Simulation summary

With r2SCAN meta-GGA, we obtain for Sc<sub>2</sub>Rh<sub>5</sub>Sb [#55] a formation energy of -0.86 eV per atom.

With r2SCAN meta-GGA, we obtain for FeV<sub>16</sub>Si<sub>7</sub>O<sub>56</sub> [#2] a density of 3.04 g/cm³, an energy above competing phases of 61 meV/atom and a cohesive energy of 5.91 eV/atom.

Calculations on LiCu<sub>2</sub>Sn [#194] with DFT (PBEsol) yield a density of 7.13 g/cm³, an energy above competing phases of 2 meV/atom and a states at Fermi level of 0.22 per eV per atom.

With r2SCAN+rVV10, we obtain for Hg<sub>24</sub>Zn<sub>7</sub>TaSe<sub>32</sub> [#121] a shear modulus of 14 GPa and a Young's modulus of 40 GPa.

With r2SCAN+rVV10, we obtain for a (111) slab of CaY<sub>2</sub>Te<sub>4</sub> [#10] a surface energy of 0.47 J/m².

Calculations on a (3-1-21) slab of Ni<sub>3</sub>RhGa<sub>4</sub> [#146] (spin-unpolarized) with r2SCAN meta-GGA yield a surface energy of 1.55 J/m².

Calculations on the (021) surface of ZrTi12Sn3O32 [C2] with r2SCAN meta-GGA yield a surface energy of 1.30 J/m².

Calculations on Bi<sub>7</sub>CuV<sub>8</sub>O<sub>32</sub> [#1] with r2SCAN meta-GGA yield a bulk modulus of 68 GPa.

With r2SCAN meta-GGA, we obtain for a neutral N monovacancy (V<sub>N</sub>) in ThHf<sub>3</sub>N<sub>5</sub> [#63] (N-rich regime) a formation energy of 4.30 eV.

With r2SCAN meta-GGA, we obtain for Nb<sub>3</sub>AlC [#63] a density of 7.01 g/cm³, an energy above competing phases of 5 meV/atom, a cohesive energy of 6.62 eV/atom and a states at Fermi level of 0.41 per eV per atom.

Calculations on interstitial Co in α-SrSiO3 [C2/c] with the study of a defect (r2SCAN, against HSE06's band edges) yield a defect's formation energy in mid-gap, under the growth that favours it of 2.33 eV and an interstitial's formation energy in mid-gap, from its element of 2.33 eV.

With r2SCAN meta-GGA, we obtain for a (11-1) slab of BeP<sub>2</sub> [#15] an ionization energy of 5.16 eV.

Calculations on HfAu<sub>2</sub>Zn [#225] with r2SCAN meta-GGA yield a formation energy of -0.47 eV per atom.

With r2SCAN+rVV10, we obtain for a (110) slab of Cu<sub>3</sub>TaTe<sub>2</sub>Se<sub>2</sub> [#35] (atoms: as cut) a semilocal ionisation energy of 4.28 eV and a semilocal electron affinity of 3.01 eV.

Calculations on PrIrBr [#164] with r2SCAN+D4 yield a bulk modulus of 39 GPa.

With r2SCAN meta-GGA, we obtain for the (111) surface of Sr2Zn5Si3 [P4mm] a surface energy of 0.98 J/m².

Calculations on Hf4NbN5 [R-3m] with r2SCAN meta-GGA yield a volume of 11.4 Å³ per atom.

With r2SCAN meta-GGA, we obtain for the (131) surface of MgZr2N3 [C2/m] a work function of 2.26 eV.

Calculations on the P interstitial (P<sub>i</sub>) in ordered In<sub>0.75</sub>Ga<sub>0.25</sub>Sb [#215] with the study of a defect (r2SCAN+rVV10, against HSE06's band edges) yield a defect's formation energy in mid-gap, under the growth that favours it of 2.61 eV and an interstitial's formation energy in mid-gap, from its element of 1.99 eV.

With the study of adsorption in HSE06+D4 (starting from r2SCAN's structures), we obtain for the (110) surface of NaAlTe2 [I4/mcm] an adsorption energy of H by HSE06+D4 of 1.29 eV.

Calculations on a (001) slab of Hf<sub>4</sub>NbN<sub>4</sub> [#87] with r2SCAN meta-GGA yield a surface energy of 1.75 J/m².

Calculations on PuAu3 [Cmcm] with r2SCAN meta-GGA yield a largest atomic moment of 4.96 μB, a magnetisation of 0.00 T, a size of the spin polarisation at Fermi level of 0.00 % and a lead of parallel spins over the best other order of -47 meV per magnetic atom.

With r2SCAN meta-GGA, we obtain for a (0001) slab of MnNb<sub>4</sub>S<sub>8</sub> [#194] a work function of 4.46 eV.

Calculations on a (110) slab of Na<sub>2</sub>Au [#140] with r2SCAN meta-GGA yield a work function of 2.61 eV.